Simulation summary

Y3ScO (space group Pm-3m), spin polarisation off by r2SCAN+rVV10 → energy of formation -1.21 eV/atom
Ba3SrNb2O9 (space group P63/m) by DFT-HSE06 → energy of formation -3.01 eV/atom
Y4SeS3 (space group P63/mmc) by DFT-r2SCAN → energy of formation -2.21 eV/atom
BaCuS3 (space group P21/c) by r2SCANh → energy of formation -1.05 eV/atom
olivine-type Mg2SnSe4 by r2SCAN+rVV10 → energy of formation -1.02 eV/atom
Y6In2O (space group Fm-3m) by DFT-PBEsol → energy of formation -0.96 eV/atom
Pb16MgZn3Ti4Nb8O48 (space group Cm) by DFT-r2SCAN → energy of formation -2.25 eV/atom
LaRhCu (space group Imma) by DFT-r2SCAN → energy of formation -0.50 eV/atom
GeSe (space group Cmcm) by r2SCAN+rVV10 → energy of formation -0.21 eV/atom; vs observed: GeSe (Pnma): formation enthalpy -50.3 kJ/mol (298.15 K)
Ba4Ga6O13 (space group Iba2) by DFT-HSE06 → energy of formation -2.25 eV/atom
Ir2MnGa (space group Fm-3m) by DFT-r2SCAN → energy of formation -0.50 eV/atom
SrHf(AsO4)2 (space group C2/m) by DFT-r2SCAN → energy of formation -2.39 eV/atom